First-principles data

compound & space group & theory & volume [A^3/atom] \\
\hline
Cs2CuAlP2 & P42/m & hybrid DFT (HSE06) & 29.6 \\